the gas-phase dissociative electron attachment e⁻ + SiF3(OSiH3) → SiF2(OSiH3)⁻ + F
functional: ωB97M-V//ωB97X-D3(BJ)
remark: not checked against measurements
thermochemical onset at 0 K: 4.67 eV

pseudomorphic rhodium on silver (100)
functional: rev-vdW-DF2
remark: the same calculation in r2SCAN+rVV10 missed its lab check on wetting
incremental formation energy per atom of layer 1 vs. unstrained bulk metal (negative values indicate wetting): 1.38 eV
formation energy per atom of monolayer 2 relative to the unstrained bulk metal: -0.12 eV
formation energy per atom of monolayer 3 relative to the unstrained bulk metal: 0.15 eV
surface energy change Δγ at 1 ML, with the film metal referenced to its bulk: 2.63 J/m2
E_b(1 ML) = (E_slab + N E_atom − E_ML/slab)/N: 4.73 eV
energy per atom to bury the first monolayer beneath the top substrate layer: -0.62 eV

wurtzite Al0.75Sc0.25N with Zn on 2.08% of the cation sites and Si on 2.08% of the cation sites, stress-free, one quasi-random Al34Sc12SiZnN48 cell
functional: hybrid DFT (HSE06)
remark: the same calculation in r2SCAN+rVV10 missed its lab check
ε∞ (E ⊥ c): 4.63
optical dielectric constant along the c-axis: 4.83

[Zn(NH₃)₅]2+ in water, TBP geometry, singlet
functional: ωB97M-V/SMD//B3LYP-D4 with 12 explicit outer waters
total charge on the outer waters from IAO population analysis: 0.14 e

isolated La⁰–W⁰ atom pair, spin treatment: unrestricted, state: lowest found
functional: scalar-relativistic r2SCAN
S² expectation value at an internuclear distance of 0.9 Å: 0.75
S² expectation value at an internuclear distance of 1 Å: 0.75
S² expectation value at an internuclear distance of 1.1 Å: 0.75
S² expectation value at an internuclear distance of 1.2 Å: 0.75
S² expectation value at an internuclear distance of 1.3 Å: 0.76
S² expectation value at an internuclear distance of 1.4 Å: 0.75

bare Si(111), with adatoms and rest atoms (2×2), surface Si atom (bonded to 3 Si; 0.7 Å below the surface's top heavy atom; one of 3 alike)
functional: r2SCAN+rVV10
remark: the real surface's full reconstruction is left out
d_Si-Si: 2.35 angstrom

interstitial O at the coincidence interface of RuAl(110) with Ti-terminated TiN(111), one solute atom per 1.64 nm², matched at 13:21 surface cells, rotated by 11.3°, TiN strained by 1.7% and -1.2%
functional: DFT (r2SCAN)
remark: not checked against measurements; an idealized interface, with no sites tried inside the TiN; the conductor would break within itself first
energy to move a solute from an interstitial site in bulk RuAl to the RuAl fracture surface (negative if bound): -2.24 eV

SnPdSc [P6̄2c], r2SCAN-relaxed structure
functional: LAK + Boltzmann transport with a constant mean free path
remark: the same calculation in r2SCAN missed its lab check; a component's sign depends on the scattering that is assumed; so anisotropic that a polycrystal's value can lie far from the mean
ordinary low-field Hall coefficient R_H for B ∥ a at 295 K (negative for electrons): 0.690 ×10⁻¹⁰ m³/C
ordinary weak-field Hall coefficient at 295 K with the field along the c axis (negative for electron-like carriers): -0.571 ×10⁻¹⁰ m³/C
direction-averaged ordinary low-field Hall coefficient R_H at 295 K (negative for electrons): 0.270 ×10⁻¹⁰ m³/C